Simulation summary

r2SCAN predicts that an O vacancy near the HfO2-on-Si(001) interface after F addition to the defect (6.5 Å into amorphous HfO2 from interface 1, the upper Si(001) face against HfO2) (remark: one site in one model; not checked against measurements) has an Eb (>0 bound) vs. interstitial F at 6.0 Å in a-HfO2, EF = E_CBM(Si) of 2.10 eV.